Calculated properties

compound & case & method & remark & result \\
\hline
fluorinated α-Al2O3(0001), with 15.3 F per nm² & ligand transfer F* + Hacac → acac* + HF, which hands acac to a top Al atom (originally bonded to 3 O and 3 F), 1.37 nm² cell & ωB97M-V//r2SCAN+rVV10 & not checked against measurements; a surface atom is also pulled from its site & reaction energy (from the separated reactants to the adsorbed products, before desorption) 1.45 eV \\
gaseous Co(iPr-amd)2 & iPr-amd: N,N'-diisopropylacetamidinate & PBE0-D3(BJ) & - & dipole moment 0.12 D; HOMO energy -5.37 eV; computed HOMO-LUMO gap 5.08 eV; zero-point energy 1279.4 kJ/mol; standard entropy at 298 K 775 J/(mol K) \\
bromine–mercury neutral-atom pair in isolation & lowest-energy state found, with respect to the isolated atoms & scalar-relativistic CCSD(T) & not checked against measurements & interaction energy (1.1 Å apart) 151.0 eV; interaction energy (1.2 Å apart) 96.85 eV; interaction energy (1.3 Å apart) 62.86 eV; interaction energy (1.4 Å apart) 40.97 eV; interaction energy (1.5 Å apart) 26.61 eV; interaction energy (1.6 Å apart) 17.08 eV \\
a-InGaZnO₄ (cooling rate 3 K/ps) & O atom (bonded to 1 In, 1 Ga and 1 Zn; to 1 Ga and 2 Zn without the defect; 2.86 Å from the defect) at interstitial H (charge -1; as H on metal; nearest metals Zn at 1.7 Å, Ga at 1.8 Å, Ga at 3.0 Å, Zn at 3.3 Å and Ga at 3.3 Å) & LAK on r2SCAN geometries & such values missed their lab check; a learned potential made the glass; usually not the lowest form at this charge; includes a lasting rearrangement of the glass; the sign means little, as η is near 1 & quadrupole coupling C_Q of ¹⁷O -2.68 MHz \\
iodine loss from adsorbed MoOI (MoOI* → MoO* + I*) on the Mo/Si-terminated (110) slab of tetragonal MoSi₂ & - & harmonic transition-state theory on optB88-vdW//rev-vdW-DF2 & the same calculation in rev-vdW-DF2 missed its lab check on barriers; the saddle has no imaginary mode on a rigid slab & log10 of the forward rate constant in s⁻¹ (200 °C) -3.3; log10 of the forward rate constant in s⁻¹ (300 °C) -0.6; log10 of the forward rate constant in s⁻¹ (400 °C) 1.4; log10 of the backward rate constant in s⁻¹ (300 °C, per site at unit coverages) 9.2 \\
isolated chromium adatom on an unsupported 2H-WSe₂ monolayer & - & hybrid DFT (HSE06) & - & highest stable charge 1 e; lowest stable charge 0.00 e \\
HF-adsorbed fluorinated wurtzite ZnO(0001) (7.4 HF/nm² on a surface with 5.6 bridging F/nm²) & reaction HF(g) → HF(surface, split or whole), surface area of 1.08 nm² per cell & r2SCAN+rVV10 & not checked against measurements; a rebuilt layer, which a real surface needn't reach; the polar slab has an unscreened field & mean reaction energy (from zero up to this coverage) -1.43 eV; mean reaction energy (from 5.6 per nm² up to this coverage) -0.82 eV \\
gas-phase reaction TiCl3(OH) → TiCl3 + OH & - & CCSD(T)//PBE0-D3(BJ) & not checked against measurements & bond dissociation enthalpy at 298 K 430.4 kJ/mol \\
gaseous Hf(CH2tBu)Cl3 & name: trichloro(neopentyl)hafnium & B2GP-PLYP-D3(BJ)//ωB97X-D3(BJ) & not checked against measurements & vertical ionization energy 9.63 eV; adiabatic ionization energy (the cation is rearranged) 8.71 eV; vertical electron affinity 0.11 eV; adiabatic electron affinity 0.71 eV; anion vertical detachment energy 1.71 eV \\
free-standing (010) slab of monoclinic (P21/c) Hf₀.₅Zr₀.₅O₂ with 6 cation layers & alternate-plane Hf/Zr ordering, ε_biaxial = -1.5%, bare surfaces & r2SCAN+rVV10 & not checked against measurements & effective coordination number in cation layer 1 (counted from the face with the higher vacuum level) 5.2; effective coordination number in cation layer 2 (counted from the face with the higher vacuum level) 6.5; effective coordination number in cation layer 3 (counted from the face with the higher vacuum level) 6.6; effective coordination number in cation layer 4 (counted from the face with the higher vacuum level) 6.6; effective coordination number in cation layer 5 (counted from the face with the higher vacuum level) 6.4; effective coordination number in cation layer 6 (counted from the face with the higher vacuum level) 5.2 \\
polar orthorhombic Hf₀.₅Zr₀.₅O₂ (space group 29) with cation-site Ca at 3.12% and compensating O vacancies on 1.56% of the O sublattice & uniform cation-plane-crossing switching path through Pbcm (oxygen crosses), (001) film, ε_biax = -3%, one quasirandom Zr₁₆Hf₁₅CaO₆₃ cell & DFT (PBEsol) & the same calculation in r2SCAN+rVV10 missed its lab check; real films switch at far lower fields & intrinsic coercive field from the path's steepest slope (forward) 18.1 MV/cm; intrinsic coercive field from the path's steepest slope (backward) 19.9 MV/cm \\
wurtzite-structure GaN & variable-cell relaxation to zero stress & hybrid DFT (HSE06) & this method missed its lab check & computed band gap 3.23 eV \\